Simulation summary

compound  symmetry  functional  result
Rh2ZnB2  I4/mmm, No. 139  DFT-r2SCAN  4d-projected electron count per Rh site in the occupied bands 8.3; band center ε_4d − E_F of occupied Rh states -3.68 eV; 3d-projected electron count per Zn site in the occupied bands 10; band center ε_3d − E_F of occupied Zn states -7.49 eV; 2p-projected electron count per B site in the occupied bands 2.3; band center ε_2p − E_F of occupied B states -5.31 eV
NaNb3Cl8  R-3m  DFT-r2SCAN  4d-projected electron count per Nb site in the occupied bands 3.8; Nb 4d-band center vs. VBM (occupied states) -2.99 eV; 3p-projected electron count per Cl site in the occupied bands 5.4; Cl 3p-band center vs. VBM (occupied states) -5.21 eV
Ba4LuPt3O12  C2/m, No. 12  DFT-r2SCAN  5d-projected electron count per Pt site in the occupied bands 7.6; band center ε_5d − E_F of occupied Pt states -4.08 eV; 2p-projected electron count per O site in the occupied bands 5.0; band center ε_2p − E_F of occupied O states -3.03 eV
Ta2Ru3  I4/mmm, No. 139  DFT-r2SCAN  5d-projected electron count per Ta site in the occupied bands 3.7; band center ε_5d − E_F of occupied Ta states -3.56 eV; 4d-projected electron count per Ru site in the occupied bands 7.3; band center ε_4d − E_F of occupied Ru states -3.09 eV
Sr2Sb3  P21/c, No. 14  r²SCAN+rVV10  5s-projected electron count per Sb site in the occupied bands 1.8; Sb 5s-band center vs. VBM (occupied states) -8.98 eV; 5p-projected electron count per Sb site in the occupied bands 4.0; Sb 5p-band center vs. VBM (occupied states) -2.23 eV
La2Ni4Sn3Sb  P-4m2, No. 115  DFT-r2SCAN  5p-projected electron count per Sb site in the occupied bands 3.4; band center ε_5p − E_F of occupied Sb states -3.90 eV
DyTa7O19  P-6c2, No. 188  DFT-r2SCAN  5d-projected electron count per Dy site in the occupied bands 1.0; Dy 5d-band center vs. VBM (occupied states) -2.76 eV; 5d-projected electron count per Ta site in the occupied bands 2.3; Ta 5d-band center vs. VBM (occupied states) -3.77 eV; 2p-projected electron count per O site in the occupied bands 4.9; O 2p-band center vs. VBM (occupied states) -2.38 eV
Sr4Fe3O10  I4/mmm  r²SCAN+U  3d-projected electron count per Fe site in the occupied bands 5.6; band center ε_3d − E_F of occupied Fe states -6.11 eV; 2p-projected electron count per O site in the occupied bands 5.1; band center ε_2p − E_F of occupied O states -2.60 eV
ScRu6As4  P-6m2, No. 187  DFT-r2SCAN  3d-projected electron count per Sc site in the occupied bands 1.8; band center ε_3d − E_F of occupied Sc states -2.35 eV; 4d-projected electron count per Ru site in the occupied bands 7.3; band center ε_4d − E_F of occupied Ru states -2.50 eV; 4s-projected electron count per As site in the occupied bands 1.5; band center ε_4s − E_F of occupied As states -12.39 eV
La2SnBr8  C2/m, No. 12  r²SCAN+rVV10  5d-projected electron count per La site in the occupied bands 1.6; 4f-projected electron count per La site in the occupied bands 0.2; La 4f-band center vs. VBM (occupied states) -1.92 eV; 5s-projected electron count per Sn site in the occupied bands 2.0; Sn 5s-band center vs. VBM (occupied states) -4.81 eV; 5p-projected electron count per Sn site in the occupied bands 1.4
Sc2NbGa3  Cmmm, No. 65  DFT-r2SCAN  4p-projected electron count per Ga site in the occupied bands 2.3; band center ε_4p − E_F of occupied Ga states -2.92 eV
Cs2ZnPo2  Ibam  r²SCAN+rVV10  5p-projected electron count per Cs site in the occupied bands 6.0; Cs 5p-band center vs. VBM (occupied states) -8.67 eV; 3d-projected electron count per Zn site in the occupied bands 10; Zn 3d-band center vs. VBM (occupied states) -6.46 eV; 6p-projected electron count per Po site in the occupied bands 5.2; Po 6p-band center vs. VBM (occupied states) -1.09 eV
Ta2Nb4W  P-1, No. 2  DFT-r2SCAN  5d-projected electron count per Ta site in the occupied bands 4.0; band center ε_5d − E_F of occupied Ta states -1.78 eV; 4d-projected electron count per Nb site in the occupied bands 4.3; band center ε_4d − E_F of occupied Nb states -1.73 eV; 5d-projected electron count per W site in the occupied bands 4.9; band center ε_5d − E_F of occupied W states -2.03 eV
Ta3Ni2Pt3  Immm, No. 71  DFT-r2SCAN  5d-projected electron count per Ta site in the occupied bands 4.0; band center ε_5d − E_F of occupied Ta states -2.94 eV; 3d-projected electron count per Ni site in the occupied bands 8.8; band center ε_3d − E_F of occupied Ni states -2.09 eV; 5d-projected electron count per Pt site in the occupied bands 8.8; band center ε_5d − E_F of occupied Pt states -4.29 eV
Sm3NpN4  P2/c  DFT-r2SCAN  2p-projected electron count per N site in the occupied bands 4.0; band center ε_2p − E_F of occupied N states -3.15 eV
NaCo2F6  C2/m, No. 12  r²SCAN+U  3d-projected electron count per Co site in the occupied bands 6.9; Co 3d-band center vs. VBM (occupied states) -4.18 eV; 2p-projected electron count per F site in the occupied bands 5.7; F 2p-band center vs. VBM (occupied states) -3.96 eV
RbZnScF6  Imma, No. 74  DFT-r2SCAN  2p-projected electron count per F site in the occupied bands 5.7; F 2p-band center vs. VBM (occupied states) -2.97 eV
La2Rh3Si  R-3m, No. 166  DFT-r2SCAN  3p-projected electron count per Si site in the occupied bands 2.8; band center ε_3p − E_F of occupied Si states -3.51 eV
Ca2NiIr3Ga4  P-4m2  DFT-r2SCAN  4p-projected electron count per Ga site in the occupied bands 2.3; band center ε_4p − E_F of occupied Ga states -3.41 eV
BaNi4Sb12  Im-3, No. 204  DFT-r2SCAN  5p-projected electron count per Ba site in the occupied bands 6.0; band center ε_5p − E_F of occupied Ba states -14.46 eV; 3d-projected electron count per Ni site in the occupied bands 8.9; band center ε_3d − E_F of occupied Ni states -2.40 eV; 5s-projected electron count per Sb site in the occupied bands 1.8; band center ε_5s − E_F of occupied Sb states -9.63 eV
Cu(AsF6)F  Imma, No. 74  DFT-r2SCAN  3d-projected electron count per Cu site in the occupied bands 9.1; Cu 3d-band center vs. VBM (occupied states) -1.70 eV; 4s-projected electron count per As site in the occupied bands 0.6; As 4s-band center vs. VBM (occupied states) -10.63 eV; 4p-projected electron count per As site in the occupied bands 0.9; As 4p-band center vs. VBM (occupied states) -6.86 eV
KAgMnCl4  P21/m  r²SCAN+U+rVV10  3p-projected electron count per K site in the occupied bands 6.0; K 3p-band center vs. VBM (occupied states) -12.27 eV; 4d-projected electron count per Ag site in the occupied bands 9.9; Ag 4d-band center vs. VBM (occupied states) -1.66 eV; 3d-projected electron count per Mn site in the occupied bands 5.2; Mn 3d-band center vs. VBM (occupied states) -2.77 eV
La5Ga5Al2  C2/m  DFT-r2SCAN  5d-projected electron count per La site in the occupied bands 2.2; band center ε_5d − E_F of occupied La states -1.56 eV; 4f-projected electron count per La site in the occupied bands 0.1; band center ε_4f − E_F of occupied La states -1.10 eV; 4s-projected electron count per Ga site in the occupied bands 1.1; band center ε_4s − E_F of occupied Ga states -6.16 eV
Cs2GdYO4  P-3m1, No. 164  DFT-r2SCAN  5p-projected electron count per Cs site in the occupied bands 5.9; Cs 5p-band center vs. VBM (occupied states) -7.98 eV; 5d-projected electron count per Gd site in the occupied bands 1.2; Gd 5d-band center vs. VBM (occupied states) -1.71 eV; 4f-projected electron count per Gd site in the occupied bands 7.1; Gd 4f-band center vs. VBM (occupied states) -2.10 eV
double perovskite La2ZnIrO6  -  DFT-r2SCAN  5d-projected electron count per La site in the occupied bands 1.1; La 5d-band center vs. VBM (occupied states) -4.24 eV; 4f-projected electron count per La site in the occupied bands 0.2; La 4f-band center vs. VBM (occupied states) -3.10 eV; 3d-projected electron count per Zn site in the occupied bands 9.9; Zn 3d-band center vs. VBM (occupied states) -5.88 eV
TlTe2S4  C2, No. 5  r²SCAN+rVV10  3p-projected electron count per S site in the occupied bands 4.5; S 3p-band center vs. VBM (occupied states) -2.52 eV
AgZnSn  I4/mmm, No. 139  DFT-r2SCAN  4d-projected electron count per Ag site in the occupied bands 9.8; band center ε_4d − E_F of occupied Ag states -5.31 eV; 3d-projected electron count per Zn site in the occupied bands 10; band center ε_3d − E_F of occupied Zn states -7.95 eV; 5s-projected electron count per Sn site in the occupied bands 1.6; band center ε_5s − E_F of occupied Sn states -6.92 eV
ScAl2B28  P1  DFT-r2SCAN  3d-projected electron count per Sc site in the occupied bands 1.6; Sc 3d-band center vs. VBM (occupied states) -4.00 eV; 3p-projected electron count per Al site in the occupied bands 1.3; Al 3p-band center vs. VBM (occupied states) -8.30 eV; 2p-projected electron count per B site in the occupied bands 2.4; B 2p-band center vs. VBM (occupied states) -5.77 eV
Ce2IrPdGe4  Amm2, No. 38  DFT-r2SCAN  4d-projected electron count per Pd site in the occupied bands 9.2; band center ε_4d − E_F of occupied Pd states -3.97 eV; 4s-projected electron count per Ge site in the occupied bands 1.4; band center ε_4s − E_F of occupied Ge states -8.93 eV; 4p-projected electron count per Ge site in the occupied bands 2.7; band center ε_4p − E_F of occupied Ge states -3.21 eV
Sr2ScPaO6  P21/c, No. 14  DFT-r2SCAN  2p-projected electron count per O site in the occupied bands 4.9; O 2p-band center vs. VBM (occupied states) -1.63 eV
La4IrAsSe2  P2/m  r²SCAN+rVV10  4s-projected electron count per As site in the occupied bands 1.5; band center ε_4s − E_F of occupied As states -10.47 eV; 4p-projected electron count per As site in the occupied bands 3.8; band center ε_4p − E_F of occupied As states -2.45 eV; 4p-projected electron count per Se site in the occupied bands 4.6; band center ε_4p − E_F of occupied Se states -3.92 eV
CdAl4As4Se  R3m, No. 160  DFT-r2SCAN  4d-projected electron count per Cd site in the occupied bands 10; Cd 4d-band center vs. VBM (occupied states) -8.22 eV; 3p-projected electron count per Al site in the occupied bands 1.7; 4s-projected electron count per As site in the occupied bands 1.4; As 4s-band center vs. VBM (occupied states) -10.63 eV; 4p-projected electron count per As site in the occupied bands 3.9